Selenium at the silicon position in zinc-blende SiGe (chemically ordered alloy, most stable configuration at every charge state) was studied in DD-r2SCAN (remark: not checked against measurements), where its isotropic elastic dipole in charge state +2 with the Fermi level at the VBM (positive for lattice expansion) equals 5.2 eV.